Calculated properties

Formula & Case & Theory & Remark & IR intensity per cell with the field normal to the surface [km/mol] \\
\hline
α-cristobalite SiO2(101) with 4.9 single silanols per nm² & band of the Si-O stretch of O bonded to Hf and Si (mixed with the Hf-O stretch of O bonded to Hf and Si; one mode per cell) at the reacting site after the step O-HfCl3* + H2Se → O-HfCl2(SeH)* + HCl (earlier: HfCl4 binds at O-H and loses Cl as HCl), 1.6 nm² cell & HSE06-D3(BJ) & not checked against measurements; the product may have lower forms & 330 \\